Within rVV10, C32H22CuN8O4S4 [#1] (under 2 GPa) is found to have a maximum first-shell S–neighbour separation r_max of 1.739 Å and a volumetric strain of -9.325 %.
Ni9ZnBi2 [P4/mmm] was studied in LDA, where its volume per atom equals 12.2 Å³ per atom.
Ti3MoCo2Si2Ge [Amm2] was studied in PBEsol, where its volume per atom equals 13.6 Å³ per atom.
ZrIrCo [Imma] was studied in r2SCAN, where its DOS within ~0.2 eV of EF equals 1.084 states/eV per atom.
Ti2CoNiSi2 [#160] (biaxially strained by +1% in the (0001) plane) was studied in TM (remark: doubtful: the average over energy may be far from the value at the Fermi level itself, and can even change the other way), where its DOS within ~0.2 eV of EF equals 0.668 states/eV per atom.
GdSn [#221] (same cell size and shape as LaSn) was studied in PBEsol, where its ⟨vF⟩ equals 2.867 10⁵ m/s, its spin polarisation near the Fermi level equals -12.11 % and its maximum atom-resolved spin moment equals 7.066 μ_B.
Within r2SCAN, TiNiCuAl [#164] is found to have a volume per atom of 13.5 Å³ per atom.
Bi2Te3 [#164] (biaxially strained by -1% in the (0001) plane) was studied in r2SCAN+D3(BJ), where its mh* (harmonic average over directions) equals 0.330 mₑ, its elastic strain energy equals 1.583 meV per atom and its mean in-plane stress (negative in compression) equals -0.706 GPa. As measured, unstrained Bi2Te3 (R-3m) has a hole mass of 0.2 m_e (300 K).